Task: estimate the r2SCAN on HSE06 geometries result for Zr on La's site next to a vacancy of O in hexagonal La2O3 (space group P-3m1) (charge -2, spin 3/2, on the O site with 4 La at a mean 2.39 Å, about C3v symmetry, nucleus: Zr with 3 O at 2.06 Å, part of the defect, 3.42 Å from the atom with the most spin).
Answer: local spin population from Voronoi analysis 0.315 electrons

Q: What does PBEsol on HSE06 geometries give for Au on Si's site next to interstitial Fe in diamond cubic Si (space group Fd-3m) (charge -1, spin 2, about Cs symmetry, nucleus: Si with 4 Si at 2.33 to 2.43 Å and 1 Fe at 2.41 Å, 2.41 Å from the atom with the most spin, mean of 2 alike) (remark: the ground state is unsure; another electronic state than HSE06's; not a gapped ground state in this method)?
A: The local spin population from Voronoi analysis is 0.089 electrons.

Q: What does r2SCAN on HSE06 geometries give for a Ti dopant on a Hf site neighboring a Si dopant on a Hf site (TiHf–SiHf) in HfO2 (hafnium dioxide) (space group Pca21) (charge -3, spin 3/2, about C1 symmetry, nucleus: Si with 3 O at 1.67 to 1.70 Å, part of the defect, 3.24 Å from the atom with the most spin) (remark: a state with opposed spins is lower; the ground state is unsure; the electron may be partly the host's own)?
A: The local spin population from Voronoi analysis is 0.607 electrons.

Task: estimate the r2SCAN on HSE06 geometries result for Ag on Si's site in zinc-blende SiGe (space group F-43m) (an ordered alloy, charge 0, spin 1/2, about Cs symmetry, nucleus: Ag with 4 Ge at 2.47 to 2.54 Å, part of the defect, 2.53 Å from the atom with the most spin) (remark: not the lowest state that a search found; not HSE06's ground state; may be spin-contaminated; sensitive to the k-mesh).
Answer: local spin population from Voronoi analysis 0.131 electrons

Q: What does HSE06 give for a Si antisite on the Hf site neighboring a Si antisite on the Hf site (SiHf–SiHf) in hafnon (hafnium orthosilicate) (charge +1, spin 1/2, about C1 symmetry, nucleus: Si with 4 O at 1.59 to 1.68 Å, part of the defect, 3.97 Å from the atom with the most spin)?
A: The local spin population from Voronoi analysis is 0.000 electrons.

Q: What does r2SCAN on HSE06 geometries give for B on C's site next to P on C's site in 4H-SiC (space group P63mc) (4H polytype, charge +1, spin 1/2, on the quasi-cubic site of C and the quasi-cubic site of C, about C1 symmetry, nucleus: Si with 4 C at 1.88 to 1.90 Å, 4.76 Å from the atom with the most spin)?
A: The local spin population from Voronoi analysis is 0.013 electrons.

Q: What does HSE06 give for an Y dopant on a Zr site neighboring a F dopant on an O site (YZr–FO) in m-zirconium oxide (charge -1, spin 1/2, on the O site with 3 Zr at a mean 2.09 Å, about C1 symmetry, nucleus: Zr with 6 O at 2.09 to 2.30 Å and 1 F at 2.18 Å, with the most spin)?
A: The local spin population from Voronoi analysis is 0.335 electrons, the spin-up minus spin-down s occupation in the atom's PAW sphere is 0.022 electrons, the integrated d spin density inside the atomic PAW sphere is 0.250 electrons and the f-orbital spin population in the atom's PAW sphere is 0.001 electrons.

Q: What does PBEsol on HSE06 geometries give for a Ti dopant on a Si site neighboring a Si antisite on the N site (TiSi–SiN) in beta-silicon nitride (charge +3, spin 1, on the N site with 3 Si at a mean 1.74 Å, about Cs symmetry, nucleus: Ti with 6 N at 2.47 to 2.61 Å and 3 Si at 2.71 to 2.80 Å, part of the defect and with the most spin)?
A: The local spin population from Voronoi analysis is 1.626 electrons.

Q: What does DD-PBE0 on HSE06 geometries give for a Mn dopant on a Ga site neighboring a B dopant on a Ga site (MnGa–BGa) in wurtzite gallium(III) nitride (space group P63mc) (charge 0, spin 2, about C1 symmetry, nucleus: Mn with 4 N at 1.98 to 2.00 Å, part of the defect and with the most spin)?
A: The local spin population from Voronoi analysis is 3.794 electrons.

Q: What does HSE06 give for a Cr dopant on a Hf site (CrHf) in HfZrO4 (HZO) (space group Pc) (polar orthorhombic phase, Hf and Zr in alternate (001) planes, charge -1, spin 3/2, about C1 symmetry, nucleus: Zr with 7 O at 2.04 to 2.27 Å, 3.36 Å from the atom with the most spin)?
A: The local spin population from Voronoi analysis is 0.002 electrons, the spin-up minus spin-down s occupation in the atom's PAW sphere is 0.001 electrons and the integrated d spin density inside the atomic PAW sphere is 0.001 electrons.

Task: estimate the r2SCAN on HSE06 geometries result for Mn on Ga's site in zinc-blende GaP (space group F-43m) (charge 0, spin 2, about C3v symmetry, nucleus: Ga with 4 P at 2.36 to 2.37 Å, 3.86 Å from the atom with the most spin, mean of 3 alike).
Answer: local spin population from Voronoi analysis 0.012 electrons